First-principles data

1. otherwise hydrogen-terminated Si(110) surface, band of the Si-H stretch of SiH bonded to three Si (one mode per cell) at the reacting site after the step NH3(g) → NH2* + H* (at two bonded surface atoms (bare Si and bare Si)), 1.3 nm² supercell: rev-vdW-DF2 (remark: the product may have lower forms) ⟨d⟩ of the stretching bonds 1.508 Å
2. a-SiO$_{2}$ with 4.1 surface OH sites per nm², band of the O-H stretch of weakly hydrogen-bonded OH bonded to Si (one mode per cell) at the reacting site after the step O-H* + Si(nPr)Cl3 → O-Si(nPr)Cl2* + HCl, 1.5 nm² supercell: r2SCAN+rVV10 (remark: one small patch, and a learned potential made the glass; the product may have lower forms) ⟨d⟩ of the stretching bonds 0.968 Å, Cartesian spring constant between the bonded atoms along the internuclear axis 46.3 eV/Å², HB length (H...Cl) 2.33 Å